At the r2SCAN+rVV10 level, ordered SrBr0.75Cl0.25I (space group P1) (remark: doubtful: the cell and its end members may not have kept one structure) shows a mixing enthalpy with respect to C2/m SrBrI and C2/m SrClI of 9.782 meV per atom.